DFT results

Fe2 Np1 Si2 [I4/mmm, no. 139], copper on the iron site, 1 in 10 by DFT-LDA => DOS near E_F (about ±0.4 eV) 1.835 states/eV per atom, degree of spin polarisation around E_F 59.56 %, total spin magnetic moment of the cell 15.03 μB, max. atomic spin moment m_s 3.051 μB